DFT results

With HSE06 (partly with r2SCAN force constants) + T-matrix and Boltzmann transport, we obtain for an Au atom occupying a C lattice site in 4H-silicon carbide (4H, hexagonal carbon site, +3 charge state, defect density 1e20 cm⁻³, electron-phonon scattering neglected) (remark: the same calculation in r2SCAN missed its lab check on dopants that give free carriers; the defect's scattering is probably a little low; from a small supercell, whose images affect the defect strongly) a mean defect scattering rate of 2 THz phonons of 510 ns⁻¹, a mean defect scattering rate of 3 THz phonons of 31 ns⁻¹, a mean defect scattering rate of 4 THz phonons of 20 ns⁻¹, a mean defect scattering rate of 6 THz phonons of 37 ns⁻¹, a mean defect scattering rate of 8 THz phonons of 120 ns⁻¹ and a mean defect scattering rate of 12 THz phonons of 140 ns⁻¹.